DFT results

Task: estimate the HSE06 result for V_O + N near the interface of a-HfO2 on a-Al2O3 (at a depth of 0.1 Å in amorphous Al2O3 from interface 1) (remark: one site in one model; the defect moves or rebonds away from this site; includes a wider rearrangement of the stack; an unsure charge correction; its depth differs with its charge; this method missed its lab check).
Answer: transition level above valence band of amorphous HfO2 (+4/+2) 1.47 eV

Task: estimate the TASK result for V_O–N complex near the a-HfO2/a-SiO2 interface, model 2 (at a depth of 1.0 Å in amorphous HfO2 from interface 1) (remark: one site in one model; includes a wider rearrangement of the stack; an unsure charge correction; the same calculation in HSE06 missed its lab check).
Answer: transition level above valence band of amorphous HfO2 (+5/+4) 0.87 eV, transition level above valence band of amorphous HfO2 (+4/+2) 1.41 eV and transition level above valence band of amorphous HfO2 (+4/0) 1.32 eV